Computed values

compound, symmetry, case, method, remark, ionisation energy [eV], observed
chalcopyrite ZnSnSb2 (110) surface, -, t_film = 8.9 Å, optB88-vdW, -, 4.59, -
ordered Mg0.5Zn0.5O (100) surface, "Pmn21, #31", t_film = 6.6 Å, PBE, -, 5.78, -
BiSb3Te6, "Cm, #8", "two-dimensional (2D) nanosheet, 1L", PBEsol+D3, -, 5.05, -
ordered Mg0.5Hg0.5Te (11-20) surface, "R3m, #160", t_film = 4.6 Å, r2SCAN, -, 5.70, -
Na3PN2O6 (010) surface, "Imm2, #44", t_film = 10.5 Å, HSE06@PBE, -, 6.51, -
ordered Sn0.5Ge0.5Bi2Te4, "C2/m, #12", "two-dimensional (2D) nanosheet, 1L", rVV10, -, 5.17, -
monoclinic HfO2 (010) surface, -, t_film = 10.3 Å, HSE06@PBE, -, 4.85, -
wurtzite HgS, P63mc, "(10-10) surface, 7.2 Å film", WC, -, 5.53, HgS (phase not stated): ionisation energy 5.9 eV (photoelectric threshold)
BiSbI6, R3, "sheet, 1 layer", revPBE+D3, -, 5.86, -
diamond (C), -, "(110) surface, 3.8 Å thick hydrogen-passivated film", PBEsol, -, 3.85, -
In2AlP2Sb (010) surface, "Imm2, #44", t_film = 8.6 Å, r²SCAN+D4, -, 4.81, -
Li2SiO3 (110) surface, "Cmc21, #36", t_film = 4.6 Å, r2SCAN, -, 6.79, -
ordered SnS1.25Se0.75, -, two-dimensional (2D) nanosheet, PBEsol, doubtful, 6.11, -
ordered Cd0.5Hg0.5S0.75Se0.25 (11-20) surface, "P3m1, #156", t_film = 8.5 Å, PBE, -, 5.84, -
ordered Hg0.4Zn0.6S0.8Se0.2 (11-20) surface, "R3m, #160", t_film = 5.9 Å, r2SCAN, -, 6.15, -
Y2Se3, "R-3m, #166", "two-dimensional (2D) nanosheet, 1L", HSE03, -, 7.17, -